{"compound": "Sn-doped polar orthorhombic Hf0.5Zr0.5O2 (Pca2₁) with Sn on 12.5% of cation sites", "system": "cell relaxed to zero stress, single Hf14Zr14Sn4O64 SQS, lowest-energy polarization inversion path found with no imposed uniformity, 32 f.u.", "method": "HSE06 on r2SCAN+rVV10 geometries", "remark": "not checked against measurements; the saddle is unconfirmed", "ferroelectric switching barrier [meV per formula unit]": 3.4}
{"compound": "Sr-substituted polar orthorhombic HfO2 with Sr on 3.12% of cation sites and 1.56% of the O sites vacant to compensate it", "system": "biaxially strained (0%) (001) film, single Hf31SrO63 SQS, coherent polarization reversal, O-crossing path through Pbcm (cation planes traversed)", "method": "DFT (LDA)", "remark": "not checked against measurements", "ferroelectric switching barrier [meV per formula unit]": 160.1, "energy of the switched state relative to the initial state, with the dopant sites unchanged [meV per formula unit]": -0.2, "half of the polarisation reversal 2P_s along the c-axis [μC/cm²]": 65.4}
{"compound": "Y,Sc-codoped polar orthorhombic (Pca2_1) ZrO2 with Y on 6.25% and Sc on 6.25% of the cation sites and compensating vacancies on 3.12% of the O sites", "system": "fully relaxed at zero stress, one Zr28Y2Sc2O62 special quasirandom structure, uniform switching path that exchanges the polar and spacer layers", "method": "DFT-PBEsol", "remark": "not checked against measurements; a more distorted form of the stress-free polar phase is lower", "ferroelectric switching barrier [meV per formula unit]": 20.9, "energy of the switched state relative to the initial state, with the dopant sites unchanged [meV per formula unit]": 17.9, "half of the polarisation reversal 2P_s along the c-axis [μC/cm²]": 42.3}
{"compound": "wurtzite Ga0.75Sc0.25N with In on 16.7% of the cation sites", "system": "stress-free, one quasi-random Ga28Sc12In8N48 cell, lowest unconstrained path found for polarization reversal in 48 formula units", "method": "DFT (LDA)", "remark": "not checked against measurements", "ferroelectric switching barrier [meV per formula unit]": 90.7}